{"formula": "LiVSi2O6", "sg": "C2/c", "xc": "r2SCAN+U", "hole eff. mass (c direction) [mₑ]": 7.2}
{"formula": "LaBiO2Cl2", "sg": "P4mm", "xc": "r²SCAN", "hole effective mass in the ab plane [mₑ]": 1.3, "hole eff. mass (c direction) [mₑ]": 22}
{"formula": "CeSe2S", "sg": "P2_1/m", "xc": "r2SCAN+rVV10", "hole mass along the b-axis [mₑ]": 2.3, "hole effective mass at 4° from the a axis [mₑ]": 2.5, "hole effective mass at 4° from the normal to the ab plane [mₑ]": 8.6}
{"formula": "NaPbLaBr6", "sg": "P-31c", "xc": "r2SCAN+rVV10", "hole effective mass in the ab plane [mₑ]": 0.76, "hole eff. mass (c direction) [mₑ]": 0.78}
{"formula": "Sn2P2O7", "sg": "C2/c", "xc": "r2SCAN+rVV10", "hole effective mass at 5° from the a axis [mₑ]": 0.55, "hole mass along the b-axis [mₑ]": 0.61, "hole effective mass at 5° from the normal to the ab plane [mₑ]": 1.8}
{"formula": "LaTaO4", "sg": "P2_1/c", "xc": "r²SCAN", "hole eff. mass (3° from c) [mₑ]": 1.5, "hole mass along the b-axis [mₑ]": 3.0, "effective mass of holes at 3° to the bc-plane normal [mₑ]": 28}
{"formula": "Ag3AsSe4", "sg": "Pmn2_1", "xc": "r2SCAN+rVV10", "hole mass along the a-axis [mₑ]": 0.51, "hole eff. mass (c direction) [mₑ]": 1.9, "hole mass along the b-axis [mₑ]": 4.3}
{"formula": "CaLaFeSbO6", "sg": "P1", "xc": "r2SCAN+U", "mh* at 8° from [1−11] [mₑ]": 8.1, "mh* at 7° from [1−1−1] [mₑ]": 8.8}
{"formula": "C21H30AgF6Sb", "sg": "R3", "xc": "r2SCAN+rVV10", "hole effective mass in the ab plane [mₑ]": 7.3, "hole eff. mass (c direction) [mₑ]": 13}
{"formula": "Mn(NH3)2I2", "sg": "C2/m", "xc": "r2SCAN+U+rVV10", "hole effective mass at 2° from the normal to the ab plane [mₑ]": 1.2, "hole mass along the b-axis [mₑ]": 2.3, "hole effective mass at 2° from the a axis [mₑ]": 5.8}
{"formula": "C10H18P2Pb", "sg": "C2/c", "xc": "r2SCAN+rVV10", "hole eff. mass (c direction) [mₑ]": 0.56, "hole mass along the b-axis [mₑ]": 1.9}
{"formula": "C22H24CuN6O10", "sg": "P-1", "xc": "r2SCAN+rVV10", "effective mass of holes at 7° to the b-axis [mₑ]": 16}
{"formula": "C10H12N4O5S", "sg": "P1", "xc": "r2SCAN+rVV10", "mh* at 7° from [101] [mₑ]": 4.4, "hole effective mass at 19° from the a axis [mₑ]": 9.8}
{"formula": "Ba2CmF8", "sg": "C2/m", "xc": "r²SCAN", "hole mass along the b-axis [mₑ]": 7.0, "mh* at 29° from [101] [mₑ]": 8.5, "mh* at 25° from [10−1] [mₑ]": 13}
{"formula": "NaZnHP2O7", "sg": "P-1", "xc": "r²SCAN", "hole effective mass at 10° from the a axis [mₑ]": 2.1, "hole eff. mass (16° from c) [mₑ]": 14, "hole effective mass mh* at 5° from the b* axis [mₑ]": 36}
{"formula": "In2GaPuI6", "sg": "R3", "xc": "r2SCAN+rVV10", "hole effective mass in the ab plane [mₑ]": 0.93, "hole eff. mass (c direction) [mₑ]": 2.0}
{"formula": "Fr2Zn2S3", "sg": "C2/m", "xc": "r2SCAN+rVV10", "hole mass along the b-axis [mₑ]": 0.62, "hole effective mass at 13° from the normal to the ab plane [mₑ]": 6.0}
{"formula": "K2Hg2(SO3)Cl4", "sg": "P2_1/m", "xc": "r²SCAN", "hole mass along the b-axis [mₑ]": 0.86, "hole eff. mass (8° from c) [mₑ]": 1.7, "effective mass of holes at 8° to the bc-plane normal [mₑ]": 5.1}
{"formula": "CH3I", "sg": "Pnma", "xc": "r2SCAN+rVV10", "hole eff. mass (c direction) [mₑ]": 1.9, "hole mass along the a-axis [mₑ]": 2.2, "hole mass along the b-axis [mₑ]": 2.3}
{"formula": "beta-BaAlF5", "xc": "r²SCAN", "hole mass along the a-axis [mₑ]": 2.3}
{"formula": "Na3Tb2DyS6", "sg": "C2/m", "xc": "r²SCAN", "hole mass along the b-axis [mₑ]": 0.85, "hole mass along the a-axis [mₑ]": 0.86, "effective hole mass along the ab-plane normal [mₑ]": 2.2}
{"formula": "C9H20Br5N", "sg": "I-4", "xc": "r2SCAN+rVV10", "hole effective mass in the ab plane [mₑ]": 3.9, "hole eff. mass (c direction) [mₑ]": 2.0}
{"formula": "TlScSe2", "sg": "P6_3/mmc", "xc": "r2SCAN+rVV10", "hole effective mass in the ab plane [mₑ]": 0.54, "hole eff. mass (c direction) [mₑ]": 0.14}
{"formula": "Cs2CrBr2Cl2", "sg": "Cmce", "xc": "r2SCAN+U+rVV10", "hole mass along the b-axis [mₑ]": 1.4, "hole eff. mass (c direction) [mₑ]": 1.4, "hole mass along the a-axis [mₑ]": 37}